1. orthorhombic Ti6TaIn5 (Cmmm), Sn_In (site 1 of 3), with 6.67% tin: r²SCAN density of states within about 0.4 eV of the Fermi level 0.869 states/eV per atom
2. monoclinic ZrV6MnFe (Cm): HSE density of states within about 0.4 eV of the Fermi level 0.654 states/eV per atom
3. rhombohedral Ba2LaTaO6 (R-3), Mg_Ba, 1 of 6 replaced: mBEEF (remark: doubtful: it includes the strain energy of another functional's geometry) substitution energy 2.19 eV
4. tetragonal beryllium hydride (I-42d): GGA-PBEsol calculated widest gap near the Fermi level 3.893 eV, calculated gap between filled and empty levels 3.893 eV